DFT results

DFT (PBEsol) gives a magnesium-for-indium substitution (MgIn) (4-fold site) in Pt3In7 in No. 229 (1 in every 28 substituted) (remark: doubtful) a DOS within ~0.4 eV of E_F of 0.258 states/eV per atom.